[r²SCAN] TcCo2Pd2 (P63/mmc): volumetric mass density = 10.69 g/cm³, signed distance to the hull of all other phases (positive above) = 113 meV per atom, cohesive energy (E_coh) = 4.72 eV atom⁻¹, DOS at the Fermi level = 0.65 per eV per atom
[r²SCAN] BeNi₃V₂ (P6₃/mmc): volumetric mass density = 7.17 g/cm³, signed distance to the hull of all other phases (positive above) = 61 meV per atom, cohesive energy (E_coh) = 4.75 eV atom⁻¹, DOS at the Fermi level = 0.79 per eV per atom
[r2SCAN+rVV10] FeBrF (C2/m): volumetric mass density = 4.63 g/cm³, signed distance to the hull of all other phases (positive above) = 68 meV per atom, cohesive energy (E_coh) = 3.91 eV atom⁻¹
[r²SCAN] Co₃Fe₁₁Pd₂ (Pm3̄m): volumetric mass density = 8.54 g/cm³, signed distance to the hull of all other phases (positive above) = 72 meV per atom, cohesive energy (E_coh) = 4.66 eV atom⁻¹, DOS at the Fermi level = 0.44 per eV per atom
[GGA-PBE] B₂Cr₂Ga₂Ni₃ (Cmmm): volumetric mass density = 7.73 g/cm³, signed distance to the hull of all other phases (positive above) = 87 meV per atom, cohesive energy (E_coh) = 4.83 eV atom⁻¹, DOS at the Fermi level = 0.59 per eV per atom
[r²SCAN] FeN₂Th (P4/mmm): volumetric mass density = 10.17 g/cm³, signed distance to the hull of all other phases (positive above) = 1 meV per atom, cohesive energy (E_coh) = 6.20 eV atom⁻¹, DOS at the Fermi level = 0.39 per eV per atom
[r2SCAN+D4] Cl₅H₃O (Pmn2₁): volumetric mass density = 1.81 g/cm³, signed distance to the hull of all other phases (positive above) = 45 meV per atom
[r²SCAN] CaMgNi₄ (F4̄3m): volumetric mass density = 5.93 g/cm³, signed distance to the hull of all other phases (positive above) = 7 meV per atom, cohesive energy (E_coh) = 3.86 eV atom⁻¹, DOS at the Fermi level = 0.71 per eV per atom
[r²SCAN] Sc3Zr15In2 (Pm): volumetric mass density = 6.19 g/cm³, signed distance to the hull of all other phases (positive above) = 25 meV per atom, cohesive energy (E_coh) = 5.22 eV atom⁻¹, DOS at the Fermi level = 0.72 per eV per atom
[r²SCAN] Li2PtH4 (I4/mmm): volumetric mass density = 5.27 g/cm³, cohesive energy (E_coh) = 3.07 eV atom⁻¹
[r2SCAN+rVV10] LaNi₂O₆Sb (P6₃/m): volumetric mass density = 5.96 g/cm³, signed distance to the hull of all other phases (positive above) = 27 meV per atom, cohesive energy (E_coh) = 5.43 eV atom⁻¹
[GGA-PBE] AlLi₇ (Im3̄m): volumetric mass density = 0.87 g/cm³, signed distance to the hull of all other phases (positive above) = 26 meV per atom, cohesive energy (E_coh) = 1.87 eV atom⁻¹, DOS at the Fermi level = 0.50 per eV per atom
[r²SCAN] Be₂Si₂Zr (P3̄m1): volumetric mass density = 3.73 g/cm³, signed distance to the hull of all other phases (positive above) = 230 meV per atom, cohesive energy (E_coh) = 4.78 eV atom⁻¹, DOS at the Fermi level = 0.18 per eV per atom
[GGA-PBE] P₃Ti₃V₂ (P6₃/mcm): volumetric mass density = 5.15 g/cm³, signed distance to the hull of all other phases (positive above) = 79 meV per atom, cohesive energy (E_coh) = 5.68 eV atom⁻¹, DOS at the Fermi level = 0.78 per eV per atom
[GGA-PBE] Hf₃O₁₀Sr₄ (I4/mmm): volumetric mass density = 6.89 g/cm³, signed distance to the hull of all other phases (positive above) = 30 meV per atom, cohesive energy (E_coh) = 6.58 eV atom⁻¹
[r²SCAN] CoFeLaO₆Sr (R3): volumetric mass density = 6.44 g/cm³, signed distance to the hull of all other phases (positive above) = 11 meV per atom, cohesive energy (E_coh) = 5.63 eV atom⁻¹, DOS at the Fermi level = 0.08 per eV per atom
[r²SCAN] MnRh (Pm3̄m): volumetric mass density = 9.38 g/cm³, cohesive energy (E_coh) = 4.75 eV atom⁻¹, DOS at the Fermi level = 0.81 per eV per atom
[r²SCAN] Fe₃Ni (P4/mmm): volumetric mass density = 8.11 g/cm³, signed distance to the hull of all other phases (positive above) = 25 meV per atom, cohesive energy (E_coh) = 4.70 eV atom⁻¹, DOS at the Fermi level = 0.56 per eV per atom
[r²SCAN] BaNaNbO₆Ti (R3m): volumetric mass density = 5.19 g/cm³, signed distance to the hull of all other phases (positive above) = 19 meV per atom, cohesive energy (E_coh) = 6.18 eV atom⁻¹
[r²SCAN] Cd₃Mn₂S₅ (I4̄m2): volumetric mass density = 4.25 g/cm³, signed distance to the hull of all other phases (positive above) = 9 meV per atom, cohesive energy (E_coh) = 3.37 eV atom⁻¹
[r²SCAN] NbO₁₀OsP₂ (P1̄): volumetric mass density = 4.86 g/cm³, cohesive energy (E_coh) = 5.73 eV atom⁻¹
[GGA-PBE] Gd₂LiO₄Rb (Cmcm): volumetric mass density = 6.30 g/cm³, signed distance to the hull of all other phases (positive above) = -15 meV per atom, cohesive energy (E_coh) = 5.53 eV atom⁻¹
[r2SCAN+rVV10] Cl₄CsTl₃ (P4/mmm): volumetric mass density = 6.38 g/cm³, signed distance to the hull of all other phases (positive above) = 11 meV per atom, cohesive energy (E_coh) = 3.12 eV atom⁻¹
[r²SCAN] Mo₂N₅Si₂ (P6₃/mmc): volumetric mass density = 5.66 g/cm³, cohesive energy (E_coh) = 5.89 eV atom⁻¹, DOS at the Fermi level = 0.12 per eV per atom
[GGA-PBE] B₃TiW (Cmcm): volumetric mass density = 9.42 g/cm³, signed distance to the hull of all other phases (positive above) = 0 meV per atom, cohesive energy (E_coh) = 7.27 eV atom⁻¹, DOS at the Fermi level = 0.27 per eV per atom
[r²SCAN] Co₂Ni₃Si₃Y (Cmcm): volumetric mass density = 6.50 g/cm³, signed distance to the hull of all other phases (positive above) = 49 meV per atom, cohesive energy (E_coh) = 5.21 eV atom⁻¹, DOS at the Fermi level = 0.59 per eV per atom
[r²SCAN] SrZrTeO6 (P312): volumetric mass density = 4.99 g/cm³, signed distance to the hull of all other phases (positive above) = 25 meV per atom, cohesive energy (E_coh) = 5.51 eV atom⁻¹
[r²SCAN] Nb2Mo2O11 (C2/m): volumetric mass density = 4.57 g/cm³, signed distance to the hull of all other phases (positive above) = 31 meV per atom, cohesive energy (E_coh) = 6.12 eV atom⁻¹
[r2SCAN+D4] C₂H₂NI (C2/m): volumetric mass density = 2.91 g/cm³, signed distance to the hull of all other phases (positive above) = 293 meV per atom
[r²SCAN] layered antiperovskite Br₃Li₇O₂: volumetric mass density = 3.18 g/cm³, signed distance to the hull of all other phases (positive above) = 23 meV per atom, cohesive energy (E_coh) = 3.57 eV atom⁻¹
[r²SCAN] LuO₆PaRa₂ (C2/m): volumetric mass density = 9.36 g/cm³, signed distance to the hull of all other phases (positive above) = -96 meV per atom, cohesive energy (E_coh) = 6.66 eV atom⁻¹
[r2SCAN+rVV10] CsNaPb2Se3 (P-1): volumetric mass density = 6.04 g/cm³, cohesive energy (E_coh) = 3.24 eV atom⁻¹